Simulation summary

When O/Be(0001) at -3.9% strain is calculated with BEEF-vdW (Quantum ESPRESSO, free layers: 2, k points: 12, layers: 4), the E$_{ad}$ of O at 1/4 ML coverage is -3.63 eV, the energy of adsorption of additional oxygen from 1/4 up to 1/2 monolayer coverage is -2.82 eV, the oxygen adsorption energy for the coverage step from 1/2 to 1 ML is 0.203 eV, the change in surface work function upon adsorption of 1/4 ML is 0.49 eV and the perpendicular O–substrate stretch at θ = 1/4 ML is 530 cm⁻¹.
We ran PET-MAD (a learned potential) on oxygen on a monolayer of Pt on Ag on Pt(111) at -2% strain and found that its E$_{ad}$ of O at 1/4 ML coverage is -1.69 eV, its energy of adsorption of additional oxygen from 1/4 up to 1/2 monolayer coverage is -0.863 eV, its oxygen adsorption energy for the coverage step from 1/2 to 1 ML is 0.485 eV and its perpendicular O–substrate stretch at θ = 1/4 ML is 471 cm⁻¹.
When O adsorbed on monolayer Au on Os(0001) is calculated with PET-MAD (a learned potential), the E$_{ad}$ of O at 1/4 ML coverage is -0.671 eV, the energy of adsorption of additional oxygen from 1/4 up to 1/2 monolayer coverage is 0.35 eV, the oxygen adsorption energy for the coverage step from 1/2 to 1 ML is 1.25 eV and the perpendicular O–substrate stretch at θ = 1/4 ML is 431 cm⁻¹.
We ran r2SCAN (our DFT code, free layers: 2, layers: 4) on atomic oxygen on the Nb(110) surface and found that its E$_{ad}$ of O at 1/4 ML coverage is -5.02 eV and its change in surface work function upon adsorption of 1/4 ML is -0.21 eV.